First-principles data

| crystal | symmetry | case | functional | remark | result |
|---|---|---|---|---|---|
| rhombohedral perovskite LaAlO3 | - | niobium replacing lanthanum | DD-RSH-CAM | - | Nb–O nearest-neighbour bond length for charge -1 2.13 Å; niobium displacement from the lattice site in the -1 charge state 0.86 Å |
| gas-phase dissociation SePhCl → SeCl + Ph | - | - | r2SCAN-D4//ωB97X-D3(BJ) | not checked against measurements | BDE(0 K) 2.91 eV |
| hexagonal Ti | P6_3/mmc | vacancy-trapped chlorine, vacancy creation plus Cl insertion beside 5 Ti, HCl dissociating to supply Cl and give off H2 | RPBE on rescaled r2SCAN geometries | not checked against measurements | solution energy without ZPE correction 1.83 eV; solution energy E_sol with r²SCAN ZPE 1.83 eV |
| sapphire (Al2O3) | - | defect pair of hafnium replacing aluminum and a native oxygen interstitial, charge 0, spin 1/2, about C1 symmetry, nucleus: Hf with 7 O at 2.00 to 2.21 Å, part of the defect, 3.8 Å from the atom with the most spin | PBEsol on HSE06 geometries | this charge is never the stable one; the isotropic part lacks core polarization | isotropic hyperfine coupling constant of ¹⁷⁷Hf 20.2 MHz; ¹⁷⁷Hf anisotropic hyperfine parameter b (A∥ = a + 2b) 4.10 MHz |
| Cl2 + bare wurtzite ZnO(10-10) system | - | coverage 0.75 × 10¹⁴ cm⁻², molecular state | r2SCAN+rVV10 | not checked against measurements; at best metastable, as a reacted form is lower in r2SCAN+rVV10 | adsorption energy (negative if bound) -0.86 eV |
| (0001)-oriented wurtzite-type Zn0.67Mg0.33O between W-terminated WN(0001) electrodes at zero bias | - | 8 cation planes, zigzag-chain ordered alloy of the minority cation, NiAs-type WN clamped to the film's in-plane lattice parameter, single-domain film | PBEsol on r2SCAN+rVV10 geometries | the same calculation in r2SCAN+rVV10 missed its lab check; an interface reacted; carriers spilled into the film in r2SCAN+rVV10, so barriers and fields reflect a pinned band edge, not the interface; includes any change in the interface's bonding | Φ_n(P away from electrode) − Φ_n(P toward electrode) 0.16 eV |
| tantalum diffusion along the CSL heterointerface of Ru(0001) and N-terminated TiN(111) | - | 16:13 lattice match, 13.9° rotation, strains of 0.3% and 0.3% in TiN | RPBE | the same calculation in r2SCAN missed its lab check; an idealized interface | Q along [2-1-10] (formation + migration) 3.27 eV; Q along [01-10] (formation + migration) 3.27 eV; minimum activation energy over directions, referenced to bulk diffusion -1.47 eV; Q_gb,min − Q_bulk + E_seg -3.19 eV |
| protonolysis reaction Ti(CH3)Cl3(g) + N2H4(g) → Ti(NH2NH)(CH3)Cl2(g) + HCl(g) | - | - | ωB97M-V//ωB97X-D3(BJ) | this method missed its lab check on activation energies; the saddle lies below the separated products | enthalpic barrier at 298 K from infinitely separated reactants along the singlet reaction path 4.7 kJ/mol |
| WSe2 | - | primary knock-on selenium atom, 2H structure, 3-fold W coordination, 150 atoms per simulation cell, 0 K, r2SCAN+rVV10 lattice, initial velocity ≈3° from [000-1] and 128° from one of the atom's outgoing bond vectors, along a line missing the W 4.9 Å ahead by 0.2 Å | r2SCAN molecular dynamics | not checked against measurements | displacement threshold energy E_d for creating a stable defect of any kind 44.8 eV; displacement threshold T_d for generating any Frenkel pair 44.8 eV |
| α-quartz GeO2 | P3121 | F on O's site next to F on O's site, charge -1, spin 1/2, about C1 symmetry, nucleus: F with 1 Ge at 1.73 Å, part of the defect, 2.58 Å from the atom with the most spin | PBEsol on HSE06 geometries | this charge is never the stable one | Voronoi spin population of the atom 0.040 electrons |
| O-vacancy center plus extra F in the near-interface region of the Al2O3/Ge(001) structure | - | 0.4 Å into amorphous Al2O3 from interface 1, the upper Ge(001) face against Al2O3 | TASK | one site in one model; one charge is only metastable; includes a wider rearrangement of the stack; the same calculation in HSE06 missed its lab check | thermodynamic transition level ε(-2/-3) relative to the Ge valence band maximum 0.75 eV |
| anatase TiO2(001) after O-to-F exchange of 3.1 O atoms/nm² (2 F per O removed), starting from the clean surface | - | reaction O(surface) + F2(g) → 2 F(surface) + 1/2 O2(g), simulation cell with a 1.28 nm² cross-section parallel to the surface | rev-vdW-DF2//r2SCAN+rVV10 | not checked against measurements; the starting surface has a lower form | mean ΔE_rxn from zero up to this coverage -5.22 eV |
| surface reaction Rh(CH2CHCH2)(CO)2(ads) + O(ads) → Rh(CH2CHCH2)(CO)(ads) + CO2(ads) on Rh(100) | - | - | rev-vdW-DF2 | the saddle is only one stage's, and another may be higher; DFT didn't follow the whole path | transition-state Rh–C bond length for the bond being broken 2.30 Å; carbon-oxygen distance in the activated complex (bond being formed) 1.83 Å; imaginary frequency of the transition state (magnitude, rigid slab) 435 cm-1; net atomic Bader charges summed over the adsorbate in the transition state -0.93 e; ZPE difference between transition state and initial state 0.01 eV |
| gas-phase dissociation SiCl3(NEt2) → SiCl3 + NEt2 | - | - | CCSD(T)//ωB97X-D3(BJ) | not checked against measurements | BDE(0 K) 4.26 eV |
| N(CH3)2 adsorbed on Al/Cu-terminated η2-CuAl (001) (b < c < a axis convention) | - | - | RPBE//rev-vdW-DF2 | the same calculation in rev-vdW-DF2 missed its lab check | formation energy w.r.t. CH4(g) + NH3(g) + H2(g) 1.76 eV |
| bare Cu(100) | - | C atom (bonded to 3 H and N; one of 6 alike) of intact adsorbed HfCp(NMe2)3, coverage 0.99 per nm² | r2SCAN+rVV10 | - | min. C-H bond distance 1.09 Å; maximum C–H bond length 1.10 Å; C-N bond distance 1.46 Å; vertical position with respect to the top non-H surface atom prior to adsorption 2.7 Å |